| formula | symmetry | functional | result |
|---|---|---|---|
| YRh₄P₃ | P4/mmm, no. 123 | DFT (r2SCAN) | volume 14.9 Å³ per atom |
| Ti₂Ag | I4/mmm, no. 139 | DFT (LDA) | density of states N(E) averaged over approximately E_F ± 0.2 eV 0.792 states/eV per atom; average electron speed at the Fermi level 3.172 10⁵ m/s |